[DFT (LDA)] orthorhombic Si₂CGe (Fmm2): volume = 16 Å³ per atom
[DFT (r2SCAN)] tetragonal PbSiN₂ (I4̄2d): volume = 14 Å³ per atom